DFT results

Calculations on a Hf atom (in C12H33HfN4; bonded to 4 N, and to 2 O of the surface) of reacted Hf(NEtMe)4 (turned into C12H33HfN4 (with H from the slab, on O)) on non-crystalline HfO2 carrying 6.7 OH per nm² of surface (adsorbed at an areal density of 0.42/nm²) with HSE06 ΔSCF on r2SCAN+rVV10 geometries (remark: not checked against measurements; one small patch, and a learned potential made the glass; other products may be lower; less sure for a transition metal in a compound) yield a Hf 4f7/2 binding energy shift relative to Hf bonded to 4 N in gas-phase Hf(NEtMe)4 of -0.41 eV.